{"formula": "TiMoN₂", "sg": "No. 194", "case": "at p = 4 GPa", "xc": "SCAN", "theoretical Eg [eV]": 0.00}